## Cu2InBSe4 [I-42m]
hybrid HSE06, quasi-harmonic to first order results
coefficient of linear thermal expansion αL at 300 K, averaged over directions (HSE06 hybrid functional): 9.9 10⁻⁶/K
linear expansion coefficient α averaged over 300–1000 K with the HSE06 hybrid functional: 10.8 10⁻⁶/K
average Grüneisen parameter at 300 K (HSE06): 1.17
thermal pressure coefficient γV at 300 K calculated with HSE06: 2.12 MPa/K
HSE06 axial thermal expansivity along a at T = 300 K: 6.7 10⁻⁶/K
axial TEC (1/b)(db/dT) at 300 K from HSE06: 6.7 10⁻⁶/K

## BaAgO2 [P4/mmm]
r²SCAN results
modulus of rigidity: 51 GPa
E: 129 GPa

## ZrLu2O5 [P-1]
G0W0@r²SCAN (with r²SCAN's spin-orbit coupling added) results
calculated direct bandgap Eg,dir (G0W0 with SOC): 5.61 eV
calculated minimum direct gap minus fundamental gap from G0W0 with spin-orbit coupling: 0.00 eV

## Hf2La2O5S2 [I4/mmm]
HSE results
calculated band gap Eg: 3.28 eV